Computed values

Crystal	Space group	Case	Functional	Maximum host-atom displacement [Å]
B2PSb	#156	neutral P_i center, calculated in a cell of 36 atoms	DFT (PBE)	0.623
Na2Zn2O3	#14	neutral V_O center (6-fold site), calculated in a cell of 28 atoms	r2SCAN meta-GGA	0.554
HfZrO4	P-4m2	neutral O vacancy (next to 2 Zr), 24-atom cell	DFT (PBEsol)	0.082
Pb4SnSe4Te	#8	neutral Te_i center, calculated in a cell of 30 atoms	DFT (PBEsol)	1.181